Formula & Space group & System & Functional & Remark & Result \\
\hline
Ti₂TaNbBi₂ & P2₁/m & (2+2) SL & r2SCAN & doubtful: the average over energy may be far from the value at the Fermi level itself, and can even change the other way & density of states within about 0.4 eV of the Fermi energy 0.633 states/eV per atom \\
Cr2Ru2Fe2InGa & P-4m2 & 1 + 1 superlattice & N12 & - & density of states within about 0.4 eV of the Fermi energy 1.038 states/eV per atom; spin polarization near E_F 57.81 %; largest local spin magnetic moment μ_spin 1.775 μB \\
Nb4Mn3Fe & Pmmm & - & PBEsol & - & density of states within about 0.4 eV of the Fermi energy 0.711 states/eV per atom; spin polarization near E_F 22.76 %; largest local spin magnetic moment μ_spin 0.826 μB \\
NbNiPt & Pmmm & (1+1) SL & HSE06 & - & density of states within about 0.4 eV of the Fermi energy 0.482 states/eV per atom \\